Computed values

Calculations on a pair made of a vacant Ga site and a Mg-on-Ga substitution in GaP (ground-state configuration in each charge state) with hybrid DFT (HSE06) (remark: the pair may not be bound; not checked against measurements) yield a relaxation volume for q = -3, EF at the VBM of -6.6 Å^3, a ΔV_rel (q = -3, EF = EC) of 3.1 Å^3, a minimum dE_f/dε over defect orientations for biaxial tensile strain in the (001) plane, q = -3, EF at the VBM of 11 meV/%, a maximum dE_f/dε over defect orientations for biaxial tensile strain in the (001) plane, q = -3, EF at the VBM of 100 meV/%, a strain derivative of the defect formation energy for uniaxial stress along [110] (tensile strain positive), charge state -3, EF at the VBM, minimum over defect orientations of -4 meV/% and a max. dE_f/dε over orientations (uniaxial stress ∥ [110], tensile ε > 0, q = -3, EF = E_VBM) of 103 meV/%.